Simulation summary

Task: estimate the r²SCAN+rVV10 result for the band of the bend of GeH bonded to Ge and two Si (2 modes per cell) at the reacting site after the step SbH3(g) → SbH2* + H* (at the two atoms of one dimer (bare Ge and bare Ge)) on otherwise H-covered Si(001)-2×1 (2.4 nm² cell) (remark: not checked against measurements; this method's intensities are noisy on Si and Ge, and weak ones by twofold or more; the product may have lower forms).
Answer: IR intensity per cell with the field normal to the surface 0.6 km/mol

Q: What does HSE06-D3//r²SCAN+rVV10 give for AlMe2Cl adsorbed on fluorinated anatase TiO2(101), with 5.2 terminal F and 5.2 bridging F per nm² (coverage 0.86 × 10¹⁴ cm⁻², molecular state) (remark: not checked against measurements; counts from the monomer, though the vapour can be largely dimers; a bond of the surface opens)?
A: The E$_{ads}$ (negative for stable adsorption) is -0.81 eV.

Q: What does ωB97M-V//ωB97X-D3(BJ) give for the ionizing collision of an electron with a free Ta(O)H molecule producing TaH + O⁺ + 2e (remark: not checked against measurements; includes a large, rough spin-orbit shift; a ground state's spin is unsure)?
A: The thermodynamic threshold (T = 0 K) is 21.58 eV.

Q: What does ωB97M-V/SMD//B3LYP-D4 give for the aqueous cleavage of the Zn-O bond of Zn(OH)(H2O)2-OGa(OH)2(H2O) (a cluster model of an oxide of In, Ga, Zn or Sn, such as IGZO or ITO) by HF with H3O⁺ (3 additional explicit water molecules, 1 M preassociated etchant, incoming ligand binds to the metal first) (remark: this method missed its lab check; the metal has fewer neighbors than in many solids, so may react far more easily than its film; the metal may hold too few waters; ωB97M-V's barriers on metals are below measured ones; forms with a further bridge, which can be much lower, were left out)?
A: The gas-phase electronic contribution to ΔG‡ at 25 °C is 4.3 kJ/mol, the implicit solvation contribution to the free energy barrier at 25 °C is 15.0 kJ/mol, the zero-point energy contribution to the Gibbs free energy of activation at 25 °C is 2.3 kJ/mol, the thermal contribution to the activation enthalpy (excluding zero-point energy) at 25 °C is -4.6 kJ/mol and the entropy correction (-TΔS) to the Gibbs activation energy at 25 °C is 9.5 kJ/mol.

Q: What does r²SCAN+rVV10 give for a vacuum-separated HfO$_{2}$ (001) slab containing 6 cation planes and constructed from the antipolar orthorhombic structure (space group Pbca) (reference cell for hkl: 10.0 × 5.2 × 5.0 Å, O → NH substitutions per face: 2 per 52 Å²) (remark: not checked against measurements)?
A: The d_1,2 (cation layers numbered from the surface, mean of both surfaces) is 2.227 Å, the d_2,3 (cation layers numbered from the surface, mean of both surfaces) is 2.568 Å and the d_3,4 (cation layers numbered from the surface, mean of both surfaces) is 2.514 Å.

Task: estimate the r²SCAN-D4/SMD//B3LYP-D4 result for the solution reaction HF + Zr(OH)$_{3}$(OSi(OH)$_{3}$) → Si(OH)$_{4}$ + ZrF(OH)$_{3}$ (solvent: water) (undissociated species, c = 1 mol/L, pure H2O as implicit solvent only) (remark: checked against only a few measurements; the continuum hydrates HF too weakly).
Answer: change in Gibbs energy on reaction at 25 °C -46.2 kJ/mol

Q: What does ωB97M-V//ωB97X-D3(BJ) give for the gas-phase dissociation AlMe(dmae)⁻ → Al(dmae) + CH3⁻ (dmae: 2-dimethylaminoethoxo) (remark: not checked against measurements)?
A: The dissociation energy D_0 is 2.08 eV.

Q: What does RPBE//rev-vdW-DF2 give for the H$_{2}$ adsorbate on Mo(321) (remark: the same calculation in rev-vdW-DF2 missed its lab check on binding energies)?
A: The ΔG$_{ads}$ (harmonic approximation, 200 °C, 10 Pa) is 0.69 eV, the ΔG$_{ads}$ (harmonic approximation, 300 °C, 10 Pa) is 0.88 eV and the ΔG$_{ads}$ (harmonic approximation, 400 °C, 10 Pa) is 1.08 eV.

Q: What does r²SCAN + transition-state theory with r²SCAN vibrations give for orthorhombic titanium monosilicide in Pnma, #62 (Ti-rich by 0.2 at.%) (remark: this method missed its lab check on diffusion in compounds; leaves out a mechanism that could be faster; a lower path may exist; uses lower magnetic states in which it wasn't relaxed)?
A: The local Arrhenius slope at 300 °C, as an activation energy, of the net-transport (not tracer) diffusivity of Ti in the a direction is 3.10 eV, the log₁₀ of the a-axis Ti diffusivity for net mass transport (not the tracer diffusivity) in cm²/s at 100 °C is -45.6, the log₁₀ of the a-axis Ti diffusivity for net mass transport (not the tracer diffusivity) in cm²/s at 300 °C is -30.8, the log₁₀ of the a-axis Ti diffusivity for net mass transport (not the tracer diffusivity) in cm²/s at 400 °C is -26.8, the pre-exponential term D$_{0}$ of Ti diffusion along [100] (net transport, not tracer) is 0.0003 cm²/s and the activation volume for net-transport (non-tracer) diffusion of Ti along the a axis is 0.72 atomic volumes.

Q: What does HSE06 give for interstitial nitrogen (N$_\text{i}$) in 4H-silicon carbide (lowest formation energy configuration for each q) (remark: not checked against measurements)?
A: The ΔE^f (q = -1, E$_{F}$ = E$_{v}$, hydrostatic, ΔV/V$_{0}$ = -1.5%) is 231 meV, the ΔE^f (q = -1, E$_{F}$ = E$_{v}$, hydrostatic, ΔV/V$_{0}$ = +1.5%) is -227 meV, the strain-induced shift in formation energy under -2% in-plane biaxial strain on (001), q = -1, E$_{F}$ = E$_{VBM}$ is 691 meV, the strain-induced shift in formation energy under +2% in-plane biaxial strain on (001), q = -1, E$_{F}$ = E$_{VBM}$ is -882 meV, the change in defect formation energy at -1% strain under uniaxial stress along [100] for charge state -1, most favorable orientation, Fermi level at the VBM is -66 meV and the change in defect formation energy at +1% strain under uniaxial stress along [100] for charge state -1, most favorable orientation, Fermi level at the VBM is -272 meV.

Task: estimate the r²SCAN result for interstitial H next to interstitial H in HfSiO4 in I41/amd (charge -2, C2 symmetry, local vibrational mode: the highest of 4, shared by the defect's H and H).
Answer: harmonic wavenumber 2135 cm-1 and harmonic LVM frequency ω after D substitution of both H atoms in the defect 1530 cm-1

Task: estimate the HSE06 result for interstitial manganese (Mn$_\text{i}$) in α-germanium telluride in R3m, #160 (remark: a lower state may be missing; this method missed its lab check on levels).
Answer: emission linewidth at room temperature for hole capture by the +1 charge state 0.20 eV